[rev-vdW-DF2] α-cristobalite SiO2(101) with 4.9 single silanols per nm², band of the antisymmetric Mo-Cl stretch of Cl bonded to Mo (one mode per cell) at the reacting site after the step O-MoCl4* + H2O + H2O → O-MoCl3(OH)* + HCl + H2O (earlier: MoCl5 binds at O-H and loses Cl as HCl), 1.6 nm² cell (remark: such values missed their lab check in r2SCAN+rVV10; the product may have lower forms; less sure, as it couples to atoms that were held): harmonic wavenumber = 363 cm-1
[r2SCAN-D4/SMD//B3LYP-D4 with 12 explicit outer waters] H⁺ release from aqueous [Ga(C6H6O7)(H2O)4]⁺ with elimination of H2O to form dissolved [Ga(C6H5O7)(H2O)3], ligand, in any protonation state: citrate (remark: the same calculation in ωB97M-V/SMD missed its lab check; the method's mean absolute error on like measurements is 2.6 log units): pKa at 25 °C = 2.1
[r2SCAN+rVV10] Li/1H-MoS2 free-standing monolayer with one S2 double vacancy, both S atoms of a column removed (one Li atom), at the top of the penetration barrier (remark: the path crosses beside the opening): distance from the sheet's mid-plane = 0.00 Å, Bader charge of Li = 0.80 e, Hirshfeld moment of Li = 0.01 μB, net spin moment = 1 μB, shortest Li-Mo distance = 2.16 Å, shortest Li-S distance = 2.33 Å
[binary-encounter-Bethe (BEB) theory on Hartree-Fock orbitals with an ωB97M-V threshold] gaseous NHCl, name: chlorohydridonitrogen (remark: not checked against measurements): total electron-impact ionization cross section at 12 eV = 0.0677 Å², total electron-impact ionization cross section at 15 eV = 0.538 Å², total electron-impact ionization cross section at 20 eV = 1.61 Å², total electron-impact ionization cross section at 30 eV = 3.25 Å², total electron-impact ionization cross section at 50 eV = 4.70 Å², total electron-impact ionization cross section at 70 eV = 5.06 Å²
[optB88-vdW//rev-vdW-DF2] CHCHCCHO* → CHCHCCH* + O* on Cu(111) (remark: the same calculation in rev-vdW-DF2 missed its lab check): activation barrier from the adsorbed reactant = 1.92 eV
[r2SCAN+rVV10] Si_B in free-standing monolayer h-BN: most stable charge with Fermi level in mid gap = 0.00 e
[DFT-HSE06] SiO2 on Si(001) under 1.5% biaxial tension, Si atom (bonded to 1 H at 1.47 Å and 3 O at 1.62 to 1.64 Å; 3.6 Å into the amorphous SiO2 from the interface) in a stack (remark: one small model of the interface): intrinsic-atomic-orbital (IAO) charge of Si (ground state) = 1.59 e
[optB88-vdW//rev-vdW-DF2] CH3C(O)CHC(CH2)O adsorbed on Ru(10-15) (remark: the same calculation in rev-vdW-DF2 missed its lab check): formation energy (against CH4(g), H2O(g) and H2(g)) = 3.12 eV
[r2SCAN+rVV10] (0001) surface of β-Si3N4 bearing 6.0 NH2 and 6.0 NH per square nanometer, band of the wag of CH2 bonded to C and N (mixed with the umbrella of CH3 bonded to C; 2 modes per cell) at the reacting site after the step N-H* + Hf(NEtMe)4 → N-Hf(NEtMe)3* + HNEtMe, cell covering 1.5 square nanometres (remark: not checked against measurements; the product may have lower forms): infrared intensity (per cell, field normal to the surface) = 0.9 km/mol
[PBE0-D3(BJ)] gas-phase reaction ScMe3 + NH3 → ScMe2(NH2) + CH4 (remark: not checked against measurements): reaction enthalpy at 298 K = -125.0 kJ/mol, reaction entropy at 298 K and 1 bar = -30 J/(mol K)
[r2SCAN+rVV10] monoclinic P21/c ZrO2 with 6.25% cation-site Ba doping and 3.12% of O sites vacant for charge compensation, relaxed lattice parameters and positions (zero stress), one Zr30Ba2O62 SQS, no configurational averaging (remark: not checked against measurements): theoretical band gap (counting any defect levels) = 4.2 eV
[RPBE on r2SCAN+rVV10 geometries] wurtzite-phase Al0.67Sc0.33N(0001) layer between two aluminum (111) contacts held at the same potential, 8 cation planes thick, ordered alloy with zigzag chains of the rarer cation, fcc Al strained to fit the film, abrupt single-domain model, with 2/3 N added for each outermost cation at its top interface, polarized away from the top interface (remark: not checked against measurements; an electrode reconstructed; an electrode reconstructed in the reference capacitor; includes any change in the interface's reconstruction): energy change from the stoichiometric interface (relative to N2 at 0 K, uncorrected) = -1.80 eV per N added
[r2SCAN+rVV10] Ba:HfO2 in the antipolar Pbca phase, 3.12 cation% Ba, with compensating V_O on 1.56% of O sites, polar-phase (001) in-plane lattice, ε∥ = +3%, this phase in its lowest-energy epitaxial orientation, single quasirandom Hf31BaO63 supercell (remark: not checked against measurements): shortest edge of the pseudocubic cell = 4.890 Å, middle edge of the pseudocubic cell = 5.170 Å, longest edge of the pseudocubic cell = 5.410 Å
[rev-vdW-DF2] CHC overlayer on RhAl(110) with both Al and Rh exposed, 1.01 nm² of surface per periodic cell (remark: not checked against measurements): mean formation energy per adsorbate (8.9 per nm², against CH4(g) and H2(g)) = 3.98 eV, mean formation energy per adsorbate (11.9 per nm², against CH4(g) and H2(g)) = 4.38 eV
[ωB97M(2)//PBE0-D3(BJ)] gas-phase reaction [AlCl2(OtBu)]2 → 2 AlCl2(OtBu) (remark: not checked against measurements): dissociation enthalpy at 298 K = 308.9 kJ/mol
[HISS] 4H-SiC (P63mc), N on C's site next to interstitial H, on the quasi-cubic site of C, net spin 0 μB at charge +2 and 1 μB at charge +1 (remark: it has rearranged away from the named sites; one charge is never the lowest (negative U); the pair isn't bound at some charges; this method missed its lab check): transition level above valence band (+2/+1) = 2.34 eV, transition level below conduction band (+2/+1) = 1.34 eV